* YBi22MoAs8Se24 in P1: r²SCAN+rVV10 largest local moment 2.05 μ_B, saturation magnetization 0.02 T, magnetic energy difference ΔE = E_other − E_FM (lowest-energy other order) 1 meV per magnetic atom
* Sc3Zr2B8Bi2 in P-6m2: DFT (r2SCAN) formation energy from the elements -0.8 eV atom⁻¹
* Nb4N5 in I4/m, (100) surface: DFT (r2SCAN) work function φ 3.7 eV
* PdIn3 in Pnma, (101) surface: the study of adsorption in HSE06+D4 (starting from r²SCAN's structures) adsorption energy of hydrogen from HSE06 with the D4 dispersion correction 0.17 eV, CO adsorption energy (HSE06+D4) -0.79 eV, difference in adsorption energies (H minus CO) at the HSE06-D4 level 0.96 eV